DFT results

the V_N + 2H defect close to the Al2O3/GaN(0001) interface (0.9 Å into the GaN from its (000-1) nitrogen-face interface with Al2O3 (interface 2)) was studied in TASK (remark: one site in one model; the passivant doesn't stay bonded at the defect; includes a wider rearrangement of the stack; the defect moves or rebonds away from this site; an unsure charge correction; the same calculation in HSE06 missed its lab check), where its ε(+5/+3) − E_VBM, GaN equals 0.06 eV.